Calculated properties

Rh3Ir2 (space group P2_1/m), (010) surface, t_film = 7.6 Å by GGA-PBEsol => average DOS within approximately ±0.2 eV of the Fermi level 1.712 states/eV per atom
SrMg2Rh (space group R3m) by DFT-LDA (remark: doubtful: it includes the strain energy of another functional's geometry) => enthalpy of formation -0.2 eV atom⁻¹
WScO4 (space group Cmmm), (010) surface, t_film = 6.9 Å by MS-PBEl => vacuum work function 4.3 eV
VKCl6 (space group F-43m) by GGA-PBEsol => G_Hill 2.89 GPa, E_VRH 7.84 GPa, elastic modulus C11 11.21 GPa, elastic modulus C12 8.04 GPa, elastic modulus C44 4.31 GPa
Ti5TaAl6 (space group Cmmm), Zr substituting for Ti (next to 8 Al, 1 Ta and 3 Ti), 1 in 15 by MACE-MPA-0 (machine-learned potential) => substitution energy 0.1 eV
Ga2BaGe2 (space group P-3m1), (11-20) surface, t_film = 10.8 Å by DFT-LDA => surface formation energy 0.7 J m-2
TeBr4 (space group P-1) by HSE06+D3(BJ) => calculated largest energy gap near the Fermi level 2.696 eV, calculated HOMO-LUMO gap 2.696 eV
cubic SnNi2U, (110) surface, t_film = 4.5 Å by PET-OMat-S (machine-learned potential) => surface formation energy 1.2 J m-2